formula & symmetry & system & method & remark & binding energy to the dislocation (positive if they attract, Fermi level 0.21 eV above the valence band) [eV] & binding energy to the dislocation (positive if they attract, Fermi level 0.54 eV above the valence band) [eV] \\
\hline
Si & Fd$\bar{3}$m & S_i at the Lomer dislocation, Burgers vector 1/2⟨110⟩, line along ⟨110⟩, glide plane (001), core structure: 5/7 ring, one defect per 15.4 Å of line & DFT (r2SCAN) & this method missed its lab check; the crystal between the cell's cores is strongly sheared & 2.86 & 2.86 \\